Simulation summary

CrPt7 (Fm-3m) / hybrid DFT (HSE06) / density of states N(E) averaged over approximately EF ± 0.4 eV: 0.856 states/eV per atom / electron spin polarization in an energy window around EF: 9.92 % / max. atomic spin moment ms: 3.650 Bohr magnetons